DFT results

| compound | space group | functional | result |
|---|---|---|---|
| Cu2MnNi | #123 | r²SCAN | bulk resistivity times mean free path along the axis where the product is largest 14.0 ×10⁻¹⁶ Ω m²; transport spin polarization 60 % |
| CuMnNbS4 | #74 | r²SCAN | bulk resistivity times mean free path along the axis where the product is largest 38.2 ×10⁻¹⁶ Ω m² |
| L10 AuCu | #123 | r²SCAN | bulk resistivity times mean free path along the axis where the product is largest 8.80 ×10⁻¹⁶ Ω m² |
| YbPdAs | P-62m | r²SCAN | bulk resistivity times mean free path along the axis where the product is largest 29.9 ×10⁻¹⁶ Ω m²; transport spin polarization 34 % |
| AlGaNb4 | #124 | r²SCAN | bulk resistivity times mean free path along the axis where the product is largest 17.8 ×10⁻¹⁶ Ω m² |
| TiW5 | #65 | r²SCAN | bulk resistivity times mean free path along the axis where the product is largest 12.3 ×10⁻¹⁶ Ω m² |
| AuCoIr2La6 | #146 | r²SCAN | bulk resistivity times mean free path along the axis where the product is largest 36.3 ×10⁻¹⁶ Ω m² |
| AsFePt5 | #123 | r²SCAN | bulk resistivity times mean free path along the axis where the product is largest 41.3 ×10⁻¹⁶ Ω m² |